Computed values

With PBEsol on r2SCAN geometries, we obtain for the model's only W atom bonded to nine W, one Hf and one O in the electrode in a stack of W(110)/a-HfO2/W(110) MIM structure with 6.2 added oxygen atoms per nm² (remark: atoms' shifts narrowly missed their lab check; one small model of the interface; the stack has a lower, rebuilt form) an initial-state W 4f binding-energy shift (relative to the mean line inside the electrode) of -0.02 eV.